First-principles data

Within GGA-PBEsol, PtSnSe (P2$_1$3, #198) (temperature: 300, grain: 20) is found to have a phonon contribution to the thermal conductivity along c at 300 K (Peierls–Boltzmann equation, GGA-PBEsol) of 12.63 W/(m K).

Na4Sn2Bi5 (P2/m) was studied in r2SCAN+rVV10, with independent particles, where its k$_{film}$(193 nm) equals 1.93 and its film n at 193 nm equals 0.94.

Pr$_4$SiSe$_3$ (I4/mmm, #139) was studied in r2SCAN+rVV10 (remark: 4f moments left out), where its magnetic moment equals 0.00 μ_B/atom.

Within HSE, In$_2$SeS$_2$ (I4$_1$md, #109) is found to have a theoretical minimum direct band gap of 2.70 eV.